With GLLB-SC, we obtain for NaAgCl₂ [P3̄m1, no. 164] ((0001)-plane biaxial strain: -1.5%) (remark: doubtful) a hole mass (harmonic mean over directions) of 1.365 m_e. Calculations on SbFeO₂F₂ [C2/c, no. 15] ((100)-plane biaxial strain: +1%) with r2SCAN (remark: doubtful) yield a hole mass (harmonic mean over directions) of 1.335 m_e. With PBE, we obtain for rhombohedral aluminum carbide ((112̄0)-plane biaxial strain: +3.6%) (remark: doubtful) a hole mass (harmonic mean over directions) of 0.630 m_e. Calculations on Pb₂TiSnO₆ [Pmm2, no. 25] ((100)-plane biaxial strain: +1%) with PBEsol (remark: doubtful) yield a hole mass (harmonic mean over directions) of 0.594 m_e. In experiments on ZnSiP2 (I-42d), the hole mass is 0.4 m_e. With r2SCAN, we obtain for chalcopyrite-type zinc silicon phosphide a hole mass (harmonic mean over directions) of 0.281 m_e, a shear modulus (Hill average) of 59.93 GPa, a Young's modulus (Hill average) of 148.2 GPa, an elastic constant C11 of 149.4 GPa and an elastic constant C12 of 62.30 GPa. With PBE, we obtain for Ba2InNbO6 [P4/mmm] (remark: doubtful: the gap is so narrow that the bands may be inverted) a hole mass (harmonic mean over directions) of 0.637 m_e. With r2SCAN, we obtain for calcite (calcium carbonate) ((0001)-plane biaxial strain: -0.8%) a hole mass (harmonic mean over directions) of 2.623 m_e, an energy relative to the unstrained cell of 0.794 meV/atom and a mean in-plane stress, positive in tension of -1.136 GPa. With PW91, we obtain for CdAl₂Se₂Te₂ [C2, no. 5] a hole mass (harmonic mean over directions) of 0.326 m_e. Calculations on a sheet of WSSe (+1% in-plane uniaxial strain perpendicular to the shortest lattice vector) with GFN1-xTB (tight binding) yield a hole mass (harmonic mean over directions) of 0.747 m_e, an energy relative to the unstrained cell of 1.011 meV/atom and a uniaxial stress, positive in tension of 1.057 N/m. With r2SCAN, we obtain for Pb2MoO5 [C2/m] a hole mass (harmonic mean over directions) of 2.035 m_e. With PBE, we obtain for a sheet of ScSbSe₃ a hole mass (harmonic mean over directions) of 0.417 m_e. With PBE, we obtain for ordered Mg₀.₂₅Cd₀.₂₅Zn₀.₅Te [P3m1, no. 156] a hole mass (harmonic mean over directions) of 0.247 m_e. With PBE, we obtain for SnSi₅Ge₆ [C2, no. 5] (under uniaxial strain of +2% in the [010] direction) a hole mass (harmonic mean over directions) of 0.090 m_e, an energy relative to the unstrained cell of 2.824 meV/atom and a uniaxial stress, positive in tension of 1.968 GPa. Calculations on Ti₂GeO₆ [C2, no. 5] with PBEsol (remark: doubtful) yield a hole mass (harmonic mean over directions) of 2.684 m_e. Calculations on a sheet of ordered InTe₀.₂₅Se₀.₂₅S₀.₅ (+2% in-plane uniaxial strain perpendicular to the shortest lattice vector) with GLLB-SC yield a hole mass (harmonic mean over directions) of 0.293 m_e. Calculations on Li2CaSiO4 [I-42m] (at 2.5 GPa) with SCAN yield a hole mass (harmonic mean over directions) of 2.027 m_e. Calculations on InAl3N4 [P3m1] (at 8 GPa) with PBEsol yield a hole mass (harmonic mean over directions) of 0.735 m_e. Calculations on MgZn₅O₆ [C222, no. 21] (under uniaxial strain of +1.5% in the [001] direction) with r2SCAN+rVV10 yield a hole mass (harmonic mean over directions) of 0.642 m_e. With r2SCAN, we obtain for BaAlBO₃F₂ [P6̄2c, no. 190] (under uniaxial strain of -1.5% in the [0001] direction) (remark: doubtful) a hole mass (harmonic mean over directions) of 5.513 m_e. Calculations on ordered AlP₀.₅As₀.₅ [P3m1, no. 156] ((112̄0)-plane biaxial strain: -1.5%) with PBE+D3 yield a hole mass (harmonic mean over directions) of 0.361 m_e, an energy relative to the unstrained cell of 4.919 meV/atom and a mean in-plane stress, positive in tension of -2.412 GPa. Calculations on InAl2P3 [P3m1] with r2SCAN yield a hole mass (harmonic mean over directions) of 0.329 m_e. Calculations on a sheet of Bi2Te2S (+2.4% uniaxial strain along a shortest lattice vector) with PW91 yield a hole mass (harmonic mean over directions) of 0.270 m_e. With PBE, we obtain for SiO₂ (silica) [P6₃22, no. 182] ((0001)-plane biaxial strain: -1.2%) a hole mass (harmonic mean over directions) of 1.716 m_e. With GLLB-SC, we obtain for Ge4SSeTe2 [Pm] (+2.25% shear strain between [100] and [010]) a hole mass (harmonic mean over directions) of 0.206 m_e. With LDA, we obtain for PbZn3SeSTe2 [Cm] a hole mass (harmonic mean over directions) of 0.675 m_e. Calculations on W3MoO12 [I4mm] (+1% uniaxial strain along [110]) with LDA (remark: doubtful) yield a hole mass (harmonic mean over directions) of 1.658 m_e. Calculations on Li4NCl [R-3m] (-1% biaxial strain in the (0001) plane) with PBEsol (remark: doubtful) yield a hole mass (harmonic mean over directions) of 0.977 m_e. With PBE, we obtain for ordered Cs₀.₅Li₀.₅NbO₃ [R3, no. 146] (remark: doubtful) a hole mass (harmonic mean over directions) of 3.024 m_e. Calculations on Sn2GeSi7 [Cm] (+2% biaxial strain in the (010) plane) with GLLB-SC yield a hole mass (harmonic mean over directions) of 0.168 m_e. Calculations on Li2BiNbO6 [R-3] with r2SCAN yield a hole mass (harmonic mean over directions) of 2.117 m_e. With LDA, we obtain for ordered GeS₀.₂₅Se₀.₅Te₀.₂₅ [Pm, no. 6] ((001)-plane biaxial strain: -1%) a hole mass (harmonic mean over directions) of 0.458 m_e. Calculations on In₂AlPAs₂ [Imm2, no. 44] (+1.5% [010]/[001] shear strain) with TASK yield a hole mass (harmonic mean over directions) of 0.235 m_e.